DFT results

crystal & space group & case & method & V/N [Å³/atom] \\
\hline
AgLaSTe & P2_1/c & -1.6% equibiaxial strain in (010) & MACE-MPA-0 (machine-learned potential) & 25 \\